Calculated properties

Crystal  Space group  Method  Total magnetic moment per atom [Bohr magnetons per atom]
calcite-type strontium carbonate  -  r2SCAN+U  0.0
K2BiNbO6  Fm-3m  r2SCAN  0.0